Simulation summary

We ran r2SCAN+rVV10 on the reaction Ge-O-H* + GaMe3 → Ge-O-GaMe2* + CH4 (next cycle's ligand exchange; following O-H* + GeCl4 → O-GeCl3* + HCl and then O-GeCl3* + H2O → O-GeCl2(OH)* + HCl and then O-GeCl2(OH)* + H2O → O-GeCl(OH)2* + HCl and then O-GeCl(OH)2* + H2O → O-Ge(OH)3* + HCl; the grafted Ge is bonded to one O of the surface) on α-cristobalite SiO2(101) surface with 4.9 single silanol groups/nm² (1.63 nm² supercell) and found that its length of the new Ga-O bond in the product is 1.82 Å.